DFT results

Within r2SCAN+rVV10, a surface W atom (bonded to H and 10 W; level with the adsorbate-free surface's top heavy atom; one of 2 alike) beside the adsorbed product of the step AlHMe2 → AlMe2* + H* on bare W(110) (coverage 0.88 per nm²) (remark: the product may have lower forms) is found to have an internuclear distance of the tungsten-hydrogen bond of 1.90 angstrom, a smallest bonded W–W distance of 2.68 angstrom and a maximum W–W bond length of 3.18 angstrom.